First-principles data

When In3Ga2As2Sb3 in Imm2 is calculated with rev-vdW-DF2, the calculated HOMO-LUMO energy gap ΔE_HL is 0.000 eV. When v_{Zn}⁰ in ZnPVO5 in C2/c (calculated in a cell of 32 atoms) is calculated with HISS, the calculated HOMO-LUMO energy gap ΔE_HL is 1.139 eV, the net spin magnetization integrated over the cell is 6 μB and the maximum site-projected spin moment is 1.317 μB. When Al_{Cd} in cadmium mercury zinc sulfide (CdHg2Zn2S5) in R3m (1 in every 4 substituted) is calculated with DFT-LDA, the calculated HOMO-LUMO energy gap ΔE_HL is 0.000 eV. We ran DFT (PBEsol) on P_{S} (site 2 of 3) in Cd3Zn4S3Te4 in R3m (1 in every 9 substituted) (remark: doubtful: it relaxed to a cell whose proportions differ from the given one's by over 8%) and found that its calculated HOMO-LUMO energy gap ΔE_HL is 0.000 eV.